Computed values

compound  symmetry  functional  E_form [eV atom⁻¹]  expt.
lacunar spinel AlV4S8  F-43m  SCAN  -1.21  -
Ni3V2O8  Cmce  DFT (LDA)  -1.82  -
orthorhombic Ca2CuO3  Immm  vdW-DF2  -2.52  -
FeBr2  P-3m1  DFT-PBE  -0.43  formation enthalpy -251 kJ/mol (298 K)